Computed values

Formula & Space group & Case & Method & γ$_{surf}$ [J m⁻²] \\
\hline
GeSb2Se2Te2 & R-3m & (10-11) surface, 10.6 Å film & LDA & 0.40 \\